Compound; Symmetry; Case; Functional; Remark; Result
N on O's site in amorphous Ga-Zn oxide (Ga:Zn = 5:1); -; at an O site originally bonded to Ga at 1.83 Å, Ga at 1.86 Å, Ga at 1.93 Å; DFT-r2SCAN; "a learned potential made the glass; not checked against measurements, and a related check on crystals missed; a single hole may be bound too weakly; one site in one model; includes a lasting rearrangement of the glass"; "transition level below conduction band (0/-1) 1.00 eV; transition level above valence band (0/-1) 1.16 eV"
RuSi; Pm-3m; interstitial H, most stable site, H next to 2 Ru and 2 Si, H taken from H2 gas; r2SCAN+rVV10 on rescaled r2SCAN geometries; not checked against measurements; "solution energy (without zero-point energy) 1.89 eV; solution energy (with zero-point energy from r2SCAN) 1.99 eV"
clean Si(001)-2×1, with its top three layers of Ge; -; reaction AsH3(g) → AsH2* + H* (dissociative adsorption) at the two atoms of one dimer (bare Ge and bare Ge), 2.36 nm² cell; transition-state theory on HSE06-D3(BJ)//r2SCAN+rVV10; r2SCAN+rVV10 missed its lab check on barriers; "log10 of the rate constant of crossing the barrier in s⁻¹ (from the adsorbed state, 800 °C) 8.5; log10 of the rate constant of crossing the barrier in s⁻¹ (from the adsorbed state, 1000 °C) 9.1"
amorphous SiO2 surface bearing 4.1 OH per square nanometre; -; etch step (*O)3Si(OH) + H2O(g) → (*O)2Si(OH)2 + *OH (H2O breaking the Si-O back bond), at a site where one Si atom starts bonded to O at 1.59, O at 1.61, O at 1.64, O at 1.65 Å, 1.45 nm² cell; transition-state theory on ωB97M-V//r2SCAN+rVV10 with a CCSD(T) cluster correction; "r2SCAN+rVV10 missed its lab check on barriers; a higher saddle may lie on the way; one patch of a glass that a learned potential made; one site of one small amorphous model; the surface is metastable, as it has a lower form"; "log10 of the rate of crossing the barrier in s⁻¹ (from the gas at 1 Torr, per free site, 25 °C) -17.2; log10 of the rate of crossing the barrier in s⁻¹ (from the gas at 1 Torr, per free site, 250 °C) -9.1; log10 of the rate of crossing the barrier in s⁻¹ (from the gas at 1 Torr, per free site, 600 °C) -4.8; log10 of the rate constant of crossing the barrier in s⁻¹ (from the adsorbed state, 25 °C) -16.2; log10 of the rate constant of crossing the barrier in s⁻¹ (from the adsorbed state, 250 °C) -3.8; log10 of the rate constant of crossing the barrier in s⁻¹ (from the adsorbed state, 600 °C) 2.7"
monoclinic HfO2; P21/c, monoclinic; complex of Mg on the Hf site and C on the O site, charge +1, at a 3-fold site of O, C1 symmetry, local vibrational mode: the only one; DFT-r2SCAN; -; "share of the mode's kinetic energy (on the defect's C) 0.63; share of the mode's kinetic energy (on an O 1.42 Å from the defect's C) 0.23; share of the mode's kinetic energy (on an O 1.44 Å from the defect's C) 0.13"
Si; -; Mo interstitial, charge +1, spin 1/2, about C3v symmetry, nucleus: Si with 4 Si at 2.34 to 2.46 Å and 1 Mo at 2.44 Å, 2.44 Å from the atom with the most spin, mean of 3 alike; PBEsol on HSE06 geometries; sensitive to the k-mesh; net spin on the atom (in its Voronoi cell) 0.017 electrons
substitutional As on Si sites at the (131) twin boundary of C54-TiSi2; -; one solute atom per 0.73 nm², with a the shortest axis and c the longest; DFT-r2SCAN; not checked against measurements; "Rice-Wang change in the work of separation per solute atom (negative if embrittling) (solute at its most stable site on either fracture surface) -0.79 eV; change in the work of separation per area (solute at its most stable site on either fracture surface) -0.17 J/m²; free-surface segregation energy from a substitutional site in bulk TiSi2 (negative if bound) (solute at its most stable site on either fracture surface) -0.81 eV"
the gas-phase dissociation BCl(OH2) → B(OH2) + Cl; -; -; PBE0-D3(BJ)//ωB97X-D3(BJ); not checked against measurements; bond dissociation energy at 0 K 5.03 eV
HO2⁻-induced Si–O scission in SiF3-OSi(OH)3 (a cluster mimicking SiO2) in aqueous medium via a pathway that preserves the reagent's O–O bond; -; 3 further explicit waters, etchant at 1 mol/L, associative path; PBE0-D3(BJ)/SMD//B3LYP-D4; "this method missed its lab check; the vibrations don't confirm a saddle"; Gibbs energy of the fifth transition state relative to the separated reactants (H transfer, 25 °C) -16.8 kJ/mol
gaseous CrH2; -; name: chromium dihydride; ωB97M-V//ωB97X-D3(BJ); "not checked against measurements; spin-contaminated"; vertical ionization energy 8.74 eV
gaseous ZnEtPh; -; name: ethyl(phenyl)zinc; PBE0-D3(BJ)//ωB97X-D3(BJ); not checked against measurements; "vertical ionization energy 8.58 eV; adiabatic ionization energy 8.17 eV"
(10-11)[1-210] symmetric tilt grain boundary of hcp Re; -; -; PBEsol + Landauer transport; the same calculation in r2SCAN missed its lab check; "specific resistance 0.608 fΩ m²; mean electron reflection probability 43.1 %; Landauer conductance per area 0.7090 ×10¹⁵ S/m²"
amorphous indium gallium zinc oxide with an atomic ratio of In:Ga:Zn = 2:1:3; -; "In atom (neighbours O at 2.08, 2.12, 2.15, 2.22 and 2.23 Å; nearest metal Ga at 3.13 Å; 4.61 Å from the defect) at an O vacancy (charge +1; the missing O was bonded to 1 Ga and 2 Zn; nearest metals Ga at 1.7 Å, Zn at 2.0 Å, Zn at 2.1 Å, Zn at 3.0 Å and Ga at 3.5 Å)"; LAK on r2SCAN geometries; "not checked against measurements; a learned potential made the glass; the isotropic part lacks core polarization; this form is never the stable one in HSE06"; "isotropic ¹¹⁵In hyperfine coupling 66.1 MHz; principal ¹¹⁵In hyperfine value (smallest in size) 63.4 MHz; principal ¹¹⁵In hyperfine value (middle in size) 64.0 MHz; principal ¹¹⁵In hyperfine value (largest in size) 70.8 MHz"
amorphous InGaZnO4 surface with OH at an areal density of 6.9 nm⁻²; -; "N atom (in C6H18HfN3; bonded to 2 C and Hf, and to Ga of the surface) of the adsorbed product of the step O-H* + Hf(NMe2)4 → O-Hf(NMe2)3* + HNMe2, coverage 0.86 per nm²"; PBEsol ΔSCF on r2SCAN+rVV10 geometries; "not checked against measurements; one small patch, and a learned potential made the glass; the surface is metastable, as it has a lower form; the product may have lower forms"; core-level N 1s binding-energy shift (relative to N bonded to 2 C and Hf in gaseous Hf(NMe2)4) 0.37 eV
a 5-layer stack of MoS2 in AbA BcB AbA BaB AbA stacking; -; sites lettered from the bottom, anions in capitals; r2SCAN+rVV10; -; "spacing between the facing atomic planes of layers 1 and 2 (from the bottom) 3.098 Å; spacing between the facing atomic planes of layers 2 and 3 (from the bottom) 3.090 Å; spacing between the facing atomic planes of layers 3 and 4 (from the bottom) 3.111 Å; spacing between the facing atomic planes of layers 4 and 5 (from the bottom) 3.119 Å"
bare (110) face of tungsten; -; "reaction MoCl5 → MoCl4* + Cl* at a full inhibitor layer of trimethylamine (bound by NMe3 → C3H8N* + ½ H2; 3.4 per nm²), 1.48 nm² cell"; rev-vdW-DF2//r2SCAN+rVV10; not checked against measurements; "transition-state energy (relative to the separated reactants) -3.15 eV; activation barrier (from the adsorbed state) 0.28 eV; shift of the transition-state energy by the inhibitor (inhibited less uninhibited surface, each at its best site) 2.99 eV; reaction energy (from the separated reactants to the adsorbed products) -3.06 eV"
[V(OH)2(H2O)4]⁺ dissolved in water; -; octahedral, triplet; B3LYP-D4/C-PCM with 12 explicit outer waters; -; "mean bond length from V to hydroxide 1.897 Å; mean bond length from V to water 2.126 Å; mean number of hydrogen bonds donated to the outer waters 8.7; mean number of hydrogen bonds accepted from the outer waters 4.3"
cubic C; Fd-3m, cubic; substitutional Mn, in its lowest form at each charge; DFT-r2SCAN; -; "transition level above valence band (0/-1) 2.56 eV; pressure coefficient of the transition level's height above the valence band (0/-1) 1 meV/GPa; pressure coefficient of the transition level's depth below the conduction band (0/-1) 4 meV/GPa"
atomic O adsorbed on GaN(0001), with OH on three in four of the top Ga atoms and H2O on the rest; -; coverage 0.95 per nm²; r2SCAN+rVV10; "not checked against measurements; the slab has an unscreened polarization field; the surface is metastable, as it has a lower form; a bond of the surface opens"; "adsorption energy (negative if bound) -2.02 eV; adsorption energy (against half a free O2 molecule) 0.81 eV"
layer of N adatoms on the (10-11) surface of Ru; -; 0.93 nm² cell; RPBE//rev-vdW-DF2; the surface itself rearranges; "mean formation energy per adsorbate (15.1 per nm², against N2(g)) 0.52 eV; mean formation energy per adsorbate (16.2 per nm², against N2(g)) 0.64 eV"
monoclinic P21/c HfO2 doped with 6.25% Ce on the cation sites; -; clamped to the polar phase's (111) plane at 0% biaxial strain, in its own lowest orientation, one quasi-random Hf30Ce2O64 cell; DFT-PBEsol; "not checked against measurements; the monoclinic phase is strongly distorted"; "shortest edge of the pseudocubic cell 5.067 Å; middle edge of the pseudocubic cell 5.184 Å; longest edge of the pseudocubic cell 5.402 Å"
AlN(0001), with NH2 on three in four of the top Al atoms and NH3 on the rest; -; ethanol adsorbed, 1.00 nm² cell; r2SCAN+rVV10; the polar slab has an unscreened field; "shortest distance from the molecule's H to the surface's N 1.91 Å; net Bader charge of the adsorbed molecule -0.05 e"
B2 ScRu; Pm-3m, cubic; (001) top surface, current in that plane and perpendicular to [100], single crystal with fully diffuse surfaces; r2SCAN + a Boltzmann size-effect model; "not checked against measurements; its bulk resistivity comes from a calculation that missed its lab check"; "thin-film resistivity at 295 K (5 nm thick) 10.2 μΩ cm; thin-film resistivity at 295 K (10 nm thick) 8.54 μΩ cm; thin-film resistivity at 295 K (20 nm thick) 7.62 μΩ cm"
4H-SiC; P63mc, hexagonal; W on the C site, on the 2b site with 4 Si neighbours at a mean 1.88 Å; DD-RSH-CAM; -; emission width at 300 K (hole capture at charge 0) 0.35 eV